Au₆Pd₂Sc (No. 12) / r²SCAN / dNN(Pd–Au) 2.83 Å / dNN(Sc–Au) 2.84 Å / Au–Au nearest-neighbor distance 2.86 Å
VZn₃ (No. 123) / r²SCAN / plasma frequency 3.26 eV / Fermi velocity vF (rms) 3.78 ×10⁵ m/s / ρ0λ product 18.8 ×10⁻¹⁶ Ω m² / minimum plasma frequency 2.78 eV / ħω_p (max) 4.06 eV / ρλ product along the best axis 12.1 ×10⁻¹⁶ Ω m²